Simulation summary

interstitial-type O defect near the interface of an orthorhombic HfO2(100) layer on non-crystalline SiO2, 0.1 Å into the orthorhombic HfO2 from interface 1, bonded to 1 Hf + 1 O at charge +1, bonded to 1 Hf + 1 Si at charge -2 by HSE06 hybrid DFT (remark: one site in one model) → net spin moment (charge state 0) 0.00 μB, length of the O atom's shortest bond, to O (charge state 0) 1.420 Å, intrinsic atomic orbital (IAO) charge of the O atom (charge state 0) -0.38 e
an O vacancy with added 2 F near the interface of SiO2 on Si(001) (model 2), 0.8 Å into the Si from interface 1 by HSE06 hybrid DFT (remark: one site in one model) → net spin moment (charge state 0) 0.00 μB
Si vacancy near the interface of SiO2 on the (1-100) face of 4H-SiC, 4-fold C-coordinated site in 4H-SiC, 2.8 Å away from interface 1 by HSE06 hybrid DFT (remark: one site in one model) → net spin moment (charge state -1) 3 μB, shortest distance across the vacancy, C-C (charge state -1) 3.32 Å, largest Hirshfeld spin of one atom, on C (charge state -1) 0.52 μB
an O vacancy with 2 N in place of 2 O beside it near the interface of amorphous SiO2 on amorphous InGaZnO4, 1.6 Å into the amorphous SiO2 from interface 1 by HSE06 hybrid DFT (remark: one site in one model) → net spin moment (charge state +5) 1 μB, largest Hirshfeld spin of one atom, on N (charge state +5) 0.43 μB
interstitial O near the interface of Al2O3 on cation-terminated In0.5Ga0.5As(001), 3.0 Å into the In0.5Ga0.5As from interface 2, the lower cation-terminated (001) face of In0.5Ga0.5As against Al2O3, bonded to 1 As + 1 Ga at charge 0, bonded to 2 Al + 1 Ga at charge -2 by HSE06 hybrid DFT (remark: one site in one model; its depth differs with its charge) → net spin moment (charge state -2) 0.00 μB, length of the O atom's shortest bond, to Al (charge state -2) 1.834 Å, intrinsic atomic orbital (IAO) charge of the O atom (charge state -2) -0.87 e
nitrogen dangling bond with two Si neighbours and one Ga neighbour plus an added H atom, near the interface of Si3N4 grown on the polar faces of Al0.25Ga0.75N, d = 1.3 Å into a-Si3N4 from the metal-polar (0001) Al0.25Ga0.75N interface (#1) by HSE06 hybrid DFT (remark: one site in one model) → net spin moment (charge state 0) 0.00 μB
substitutional W on the Si site near the Si3N4 surface covered with SiO2, site in the amorphous SiO2 film, 1.2 Å off interface 2, bonds to 1 nitrogen and 3 oxygen by HSE06 hybrid DFT (remark: one site in one model) → net spin moment (charge state +2) 0.00 μB, length of the W atom's shortest bond, to O (charge state +2) 1.762 Å, intrinsic atomic orbital (IAO) charge of the W atom (charge state +2) 2.01 e